First-principles data

- Pd20AgAu3 in I4/mmm, tetragonal, uniaxial [110] strain of +2.4%, laterally clamped: PET-OMat-S (machine-learned potential) energy relative to the unstrained cell 4.726 meV/atom, uniaxial stress, positive in tension 3.897 GPa
- Co2ZrSi2 in I4/mmm, tetragonal, uniaxial [100] strain of -3%, laterally clamped: PET-OMat-S (machine-learned potential) energy relative to the unstrained cell 11.27 meV/atom, uniaxial stress, positive in tension -8.963 GPa
- BaSr2Ti3O9 in P4/mmm, tetragonal, ε_biax = +3% in the (100) plane, all other strains zero: PBEsol energy relative to the unstrained cell 26.13 meV/atom, mean in-plane stress, positive in tension 11.05 GPa
- H4MnAs3NS6 in R3, +1.5% biaxial strain in the (0001) plane: PET-OMat-S (machine-learned potential) energy relative to the unstrained cell 1.452 meV/atom, mean in-plane stress, positive in tension 0.779 GPa
- nevskite (BiSe) in P-3m1, +1.5% uniaxial strain along [1-100]: r2SCAN+D3(BJ) energy relative to the unstrained cell 0.885 meV/atom, uniaxial stress, positive in tension 0.764 GPa
- PdAu in R-3m, +3% biaxial strain in the (11-20) plane: PET-OMAD-S (machine-learned potential) energy relative to the unstrained cell 20.10 meV/atom, mean in-plane stress, positive in tension 6.909 GPa
- Ag3Cu5 in P2/m, monoclinic, -1.5% (001) biaxial strain: PBEsol energy relative to the unstrained cell 2.076 meV/atom, mean in-plane stress, positive in tension -1.500 GPa
- SrPtCuGa2 in P4/nmm, +1% biaxial strain in the (001) plane: PET-MAD-S 1.6 (machine-learned potential) energy relative to the unstrained cell 1.017 meV/atom, mean in-plane stress, positive in tension 0.833 GPa
- Ga5Al2P3Sb4 in R3m, rhombohedral, ε_biax = +3% in the (0001) plane, all other strains zero: r2SCAN energy relative to the unstrained cell 20.34 meV/atom, mean in-plane stress, positive in tension 4.118 GPa
- ZrCo6Ge4Si2 in P-6m2, hexagonal, +1% (0001) biaxial strain: PET-OMat-S (machine-learned potential) energy relative to the unstrained cell 2.761 meV/atom, mean in-plane stress, positive in tension 3.354 GPa
- MgFePd6 in P4/mmm, tetragonal, +1% (001) biaxial strain: PET-OMat-S (machine-learned potential) energy relative to the unstrained cell 1.063 meV/atom, mean in-plane stress, positive in tension 1.101 GPa
- CdAl4As2P2S in Pm, monoclinic, +1.5% (001) biaxial strain: r2SCAN energy relative to the unstrained cell 4.957 meV/atom, mean in-plane stress, positive in tension 2.389 GPa